Simulation summary

pristine Co(0001), surface Co atom (bonded to 9 Co, and to 2 Si of the adsorbate; 0.1 Å above the adsorbate-free surface's top heavy atom) beside reacted Si2H6 (split into H4Si2 (on Co) and 2 × H (on Co)), adsorption density 1.19 nm⁻² by RPBE ΔSCF on r²SCAN+rVV10 geometries (remark: its lab check passed, but had no case like this; other products may be lower; about the mean of a spin-split line) -> Co 2p3/2 relative binding energy (substrate line set to zero) 0.02 eV
uncovered (111) face of CoSi2 with a terminal silicon–cobalt–silicon trilayer, surface Co atom (bonded to 7 Si, and to Si of the adsorbate; 0.4 Å below the adsorbate-free surface's top heavy atom) beside reacted SiMeCl3 (split into CH3Cl2Si (on Co and Si) and Cl (on Co and Si)), adsorption density 0.91 nm⁻² by r²SCAN ΔSCF on r²SCAN+rVV10 geometries (remark: its lab check passed, but had no case like this; other products may be lower) -> Co 2p3/2 relative binding energy (substrate line set to zero) 0.28 eV, initial-state contribution to the Co 2p3/2 core-level shift relative to the substrate peak 0.37 eV, Co 2p3/2 final-state shift vs. the substrate line -0.09 eV